1. In6PAs5 in P3m1: PET-OMAD-S (machine-learned potential) V/N 27.8 Å³/atom
2. PtS2Se2Zr, 2D sheet, in-plane uniaxial ε = +3%, ⊥ shortest lattice translation, other dimensions kept constant: PBE strain energy 5.535 meV/atom, 2D uniaxial stress σ (positive in tension) 1.581 N/m